{"formula": "gaseous Y(OMe)", "case": "name: methoxoyttrium", "xc": "ωB97X-D3(BJ)", "energy of zero-point vibrations [eV]": 1.121, "smallest harmonic wavenumber [1/cm]": 125, "highest normal-mode frequency (harmonic) [1/cm]": 3106}